First-principles data

Task: estimate the LAK on r²SCAN geometries result for an O atom (bonded to 1 Ga and 2 Zn; 3.64 Å from the defect) at an O vacancy (charge +2; the missing O was bonded to 2 In and 2 Zn; nearest metals Zn at 2.2 Å, In at 2.3 Å, In at 2.4 Å, Zn at 2.5 Å and Zn at 3.4 Å) in amorphous InGaZnO4 (remark: such values missed their lab check; a learned potential made the glass).
Answer: ¹⁷O QCC (C_Q) 4.67 MHz